Calculated properties

Crystal & Symmetry & System & Theory & Remark & net μ_spin per cell [μ_B] & Largest local magnetic moment (spin contribution) [μ_B] \\
\hline
SrBaS2O8 & P-3m1 & N_O (1-fold site), substituted fraction x = 1/24 & r2SCAN+D4 & - & 1 & 0.511 \\
Ni5O8 & C2/m & neutral Ni vacancy (site 3 of 3), 26-atom cell & optB88-vdW & not the ground state; doubtful: the moment doesn't fit the electron count, so bands are partly filled on this k-mesh & 4.577 & 1.171 \\
β-cristobalite SiO2 & I-42d & Fe_Si, substituted fraction x = 1/8 & r2SCAN & - & 4 & 3.096 \\
Sn2Hf2S5Se3 & Pm & V_Se^{0} (site 3 of 3), supercell of 24 atoms & optB86b-vdW & doubtful: the moment doesn't fit the electron count, so bands are partly filled on this k-mesh & 1.339 & 0.207 \\
CoNa4O4 & P-1 & V_Na^{0} (site 1 of 4), supercell of 36 atoms & r2SCAN+rVV10 & not the ground state & 19 & 3.063 \\
ZnS & Cm & Ge_S (site 4 of 5), substituted fraction x = 1/20 & r2SCAN+D3(BJ)-ATM & doubtful & 0.222 & 0.053 \\
SnZnCu2S4 & I-42m & Re_Cu, substituted fraction x = 1/8 & r2SCAN & doubtful: the moment doesn't fit the electron count, so bands are partly filled on this k-mesh & 0.741 & 0.265 \\
B-type Sc2O3 & - & Pt_Sc (site 3 of 3), substituted fraction x = 1/12 & TASK & - & 1 & 0.621 \\
SiC & P3m1 & Na_Si (site 3 of 5), substituted fraction x = 1/35 & r2SCAN & - & 3 & 0.394 \\
CuAgAsO4 & I-4 & Li_i^{0}, supercell of 28 atoms & BEEF-vdW & - & 3 & 0.454 \\
Ca2BN2F & Pnma & Si substituting for B, 1 in 8 & LDA & - & 1 & 0.425 \\
beta-TeO3 & - & Sn_Te, substituted fraction x = 1/8 & PBEsol & - & 2 & 0.165 \\